According to vdW-DF-cx, the (100) surface of KNa2VO4 (I-42m) (14.3 Å film) has a conduction band minimum below the vacuum level of 2.3 eV.
According to r²SCAN+rVV10, the (010) ClHfSe<sub>2</sub>Tl surface (P2<sub>1</sub>/m) (11.3 Å film) has a conduction band minimum below the vacuum level of 3.8 eV.
At the r2SCAN meta-GGA level, the (001) Ca<sub>2</sub>MgO<sub>3</sub> surface (Immm) (19.5 Å film) shows a conduction band minimum below the vacuum level of 1.0 eV.
At the HSEsol level, the (110) Cd<sub>2</sub>SeTe surface (I-42d) (4.4 Å film) shows a conduction band minimum below the vacuum level of 3.4 eV.
At the r2SCAN meta-GGA level, the (100) surface of BaMgAsH (P4/nmm) (11.0 Å film) shows a conduction band minimum below the vacuum level of 2.2 eV.
According to HSE06 hybrid DFT, the (001) surface of TlFeBr4 (Pnna) (15.2 Å film) (remark: not the ground state) has a conduction band minimum below the vacuum level of 4.8 eV.
According to DFT-LDA, the (010) surface of CsLiCd3O4 (Cm) (7.5 Å film) has a conduction band minimum below the vacuum level of 3.7 eV.
According to r2SCAN meta-GGA, the (11-20) surface of Ga2Al2P3As (P3m1) (3.9 Å film) has a conduction band minimum below the vacuum level of 3.7 eV.
According to DFT (PBEsol), the (100) face of magnesium selenate (MgSeO<sub>4</sub>) (I-4) (8.1 Å film) has a conduction band minimum below the vacuum level of 4.8 eV.
At the r2SCAN meta-GGA level, the (110) surface of LaY4As5 (C2/m) (7.8 Å film) shows a conduction band minimum below the vacuum level of 3.5 eV.
According to SCAN+rVV10, the (001) AsCoTe surface (P2<sub>1</sub>3) (14.8 Å film) has a conduction band minimum below the vacuum level of 4.7 eV.
According to DFT (PBEsol), a sheet of WTe2 has a conduction band minimum below the vacuum level of 3.5 eV.
According to r2SCAN meta-GGA, the (001) surface of RbLiBr2 (P4/nmm) (9.6 Å film) has a conduction band minimum below the vacuum level of 1.3 eV.
At the SOGGA level, the (10-10) surface of Cs2ThI6 (P-3m1) (7.2 Å film) shows a conduction band minimum below the vacuum level of 2.3 eV.
At the HSE06 hybrid DFT level, the (001) BeCsF<sub>3</sub> surface (P2<sub>1</sub>2<sub>1</sub>2<sub>1</sub>) (19.4 Å film) shows a conduction band minimum below the vacuum level of 0.5 eV.
At the DFT (PBEsol) level, the (100) CuScSe<sub>2</sub> surface (C2/m) (12.5 Å film) shows a conduction band minimum below the vacuum level of 4.4 eV.
According to HISS+SOC, the (010) Br<sub>2</sub>CsFSn surface (P2<sub>1</sub>/m) (10.9 Å film) has a conduction band minimum below the vacuum level of 2.4 eV.
At the HSE06 hybrid DFT level, the (010) CrIn<sub>2</sub>O<sub>8</sub>Te surface (Cmmm) (6.9 Å film) (remark: doubtful: this k-mesh is coarse for a metal) shows a conduction band minimum below the vacuum level of 6.1 eV.
At the HSE06 hybrid DFT level, the (101) BiO<sub>2</sub>Zr<sub>2</sub> surface (I4/mmm) (7.1 Å film) shows a conduction band minimum below the vacuum level of 2.3 eV.
According to r2SCAN meta-GGA, the (100) surface of AgIBr2 (C2/m) (11.0 Å film) has a conduction band minimum below the vacuum level of 5.1 eV.
At the HSE06 hybrid DFT level, the (110) Ba<sub>2</sub>BiFeO<sub>6</sub> surface (Fm-3m) (8.7 Å film) (remark: not the ground state) shows a conduction band minimum below the vacuum level of 4.0 eV.
According to r²SCAN+D3(BJ), a sheet of HfSe<sub>10</sub>Zr<sub>4</sub> (C2/m) (1 layer) has a conduction band minimum below the vacuum level of 5.1 eV.
According to r2SCAN meta-GGA, the (010) Pb<sub>3</sub>S<sub>4</sub>Sn surface (P2<sub>1</sub>/m) (4.1 Å film) has a conduction band minimum below the vacuum level of 3.1 eV.
According to r2SCAN meta-GGA, the (100) face of copper(II) tantalate (CuTa<sub>2</sub>O<sub>6</sub>) (Imm2) (11.3 Å film) has a conduction band minimum below the vacuum level of 6.0 eV.